First-principles data

## Tl2HgSiSe4 (I-42m)
r²SCAN+rVV10 results
volume: 27 Å³ per atom

## elpasolite Cs2KAlF6 (Fm-3m, #225)
hybrid DFT (HSE06) results
computed least direct gap: 9.20 eV

## Pt5InSi (P4/mmm, #123)
DFT (r2SCAN) results
energy of formation: -0.6 eV per atom

## KCu2TaSe4 (Ama2, #40)
r²SCAN+rVV10 results
density: 5.44 g/cm³
energy above competing phases: -2 meV/atom
cohesive energy: 4.37 eV/atom

## Ba2SbI (R-3m, #166)
PBEsol, on the structure from r²SCAN+rVV10, of the electrons alone results
refractive index in PBEsol: 2.634
birefringence in PBEsol: 0.239

## KTlO2 (R-3m, #166)
a calculation of effective masses (r²SCAN on HSE06's structure, without spin-orbit coupling) results
mean hole mass in r2SCAN: 2.02 mₑ
density-of-states mass of the electrons: 0.33 mₑ
electron mass in the lightest direction: 0.30 mₑ
electron mass in the heaviest direction: 0.41 mₑ
electrons' distance to the next band at their edge: 4.58 eV
density-of-states mass of the holes: 7.19 mₑ

## LaCuZnP2 (P3m1, #156)
hybrid DFT (HSE06) results
computed band gap: 0.5 eV

## elpasolite Cs2LiLuCl6
r²SCAN+rVV10 results
volume: 27 Å³ per atom